First-principles data

Formula & Space group & Case & Functional & Remark & Result \\
\hline
Ba$_{3}$SrNb$_{2}$O$_{9}$ & P$\bar{3}$m1, No. 164 & uniaxial strain ∥ [11$\bar{2}$0]: +1.2% & DFT (r2SCAN) & - & hole mass (harmonic mean over directions) 1.844 m_e; energy relative to the unstrained cell 0.947 meV/atom; uniaxial stress, positive in tension 1.800 GPa \\
Rb3ErV2O8 & P-3m1 & - & DFT (r2SCAN) & not the ground state & largest spin moment on one atom 2.927 μB \\
WPtS3Te & P3m1 & - & BEEF-vdW & - & volume 22.6 Å³/atom \\
Ti3VO8 & C222 & -2.25% biaxial strain in the (100) plane & PET-OMat-S (machine-learned potential) & - & energy relative to the unstrained cell 7.570 meV/atom; mean in-plane stress, positive in tension -4.668 GPa \\
Ir$_{4}$MgZnTi$_{2}$ & I4/mmm, No. 139 & - & MS1 & - & volume 14.2 Å³/atom \\
C$_{7}$H$_{11}$NO$_{5}$ & P$\bar{1}$, No. 2 & uniaxial strain ∥ [010]: -1% & r2SCAN+D3(BJ) & - & calculated smallest direct gap 3.013 eV \\
C$_{4}$H$_{8}$N$_{12}$Se$_{6}$ & P2$_{1}$/c, No. 14 & - & DFT (LDA) & doubtful: the gap is so narrow that the bands may be crossed or inverted & calculated smallest direct gap 0.062 eV \\
Cd4HgSe2Te3 & R3m & +2.4% uniaxial strain along [11-20] & DFT-PBEsol & - & energy relative to the unstrained cell 2.124 meV/atom; uniaxial stress, positive in tension 0.947 GPa \\
ScPtCoCu & Pmmm, No. 47 & - & rMS-RPBEl & - & formation energy -0.50 eV/atom \\
FeHfF$_{6}$ & R$\bar{3}$, No. 148 & - & MACE-MPA-0 (machine-learned potential) & without LO-TO splitting & highest zone-center phonon frequency 612 cm-1 \\
FeCN$_{2}$ & Cmcm, No. 63 & - & PBEsol+DMFT & - & calculated band gap 1.51 eV \\
Sr$_{2}$HgPBi & P2$_{1}$/m, No. 11 & - & HISS & - & volume 33.0 Å³/atom \\
PdNi6Si4 & P3m1 & - & DFT-PBEsol & - & volume 11.8 Å³/atom \\
BaAlTe$_{2}$F & P4/mmm, No. 123 & - & DFT-PBEsol & - & bulk modulus 53 GPa \\
K$_{5}$H$_{4}$F & R$\bar{3}$m, No. 166 & - & DFT-PBEsol & - & volume 21.1 Å³/atom \\
KP$_{3}$O$_{8}$ & C2/m, No. 12 & - & AM05 & - & formation energy -2.09 eV/atom \\
FeCoNi$_{2}$B$_{4}$ & Pm, No. 6 & - & DFT-PBEsol & - & volume 7.7 Å³/atom \\
TiVSi & P4/nmm & on the lattice of HfVSi & MS-B86bl & - & calculated band gap 0.00 eV \\
CoNi$_{3}$S$_{4}$ & P$\bar{4}$3m, No. 215 & - & PET-OMat-S (machine-learned potential) & - & lowest optical phonon at the zone centre (negative if imaginary) 102.1 cm⁻¹ \\
Pb$_{4}$HgSe$_{5}$ & R$\bar{3}$m, No. 166 & - & PET-MAD-S 1.6 (machine-learned potential) & without LO-TO splitting & highest zone-center phonon frequency 154 cm-1 \\
UPdSb$_{2}$ & P4/nmm, No. 129 & ε$_{biax}$ = +2% in the (001) plane & DFT-PBEsol & - & lattice constant a 4.390 Å; lattice constant c 9.235 Å; density 10.97 g/cm³; mean distance to the nearest neighbour 2.937 Å; shortest distance from Sb to its first shell of neighbours 2.754 Å; longest distance from Sb to its first shell of neighbours 3.237 Å \\
Ag$_{6}$PNbS$_{8}$ & P$\bar{4}$m2, No. 115 & - & MACE-MPA-0 (machine-learned potential) & - & shear modulus (Hill average) 5.95 GPa; Young's modulus (Hill average) 16.29 GPa; elastic constant C11 29.64 GPa; elastic constant C12 22.67 GPa; elastic constant C13 10.55 GPa; elastic constant C33 40.47 GPa \\
MnRu$_{3}$Co & I4mm, No. 107 & - & DFT (r2SCAN) & not the ground state; doubtful & net magnetic moment 1.11 μB/atom \\
InBSb$_{2}$ & R3m, No. 160 & - & PET-OMat-S (machine-learned potential) & - & lowest optical phonon at the zone centre (negative if imaginary) 35.72 cm⁻¹ \\